First-principles data

GFN1-xTB (tight binding) predicts that monoclinic Mo3S5Te in No. 8 (remark: doubtful: it relaxed to a cell whose proportions differ from the given one's by over 8%) has a bulk modulus of 65 GPa. PET-OMat-S+D3(BJ) (machine-learned potential) predicts that rhombohedral Sc2GeS4 in No. 166 has a bulk modulus of 34 GPa. PET-MAD-S 1.6 (machine-learned potential) gives trigonal Zr3C2 in No. 164 a bulk modulus of 119 GPa. DFT-PBEsol predicts that monoclinic Au2AgIn in No. 12 has a bulk modulus of 128 GPa. DFT-PBEsol gives In2GaBi3 in Cm a bulk modulus of 50 GPa. DFT-PBEsol gives Nb2MoAl in P42/mmc a bulk modulus of 193 GPa. DFT-PBEsol gives tetragonal YScGe in No. 129 a bulk modulus of 78 GPa. DFT-PBEsol gives tetragonal FeRhAl2 in No. 123 a bulk modulus of 203 GPa. SevenNet-l3i5 (machine-learned potential) predicts that rhombohedral Cd2Hg3Te5 in No. 160 has a bulk modulus of 34 GPa. MACE-MPA-0 (machine-learned potential) gives hexagonal Y3PdAl3Ge2 in No. 189 a bulk modulus of 81 GPa. PET-OMat-S (machine-learned potential) gives tetragonal TiCu4 in No. 87 a bulk modulus of 137 GPa. PET-OMat-S (machine-learned potential) gives tetragonal La2NbVO8 in No. 119 a bulk modulus of 105 GPa.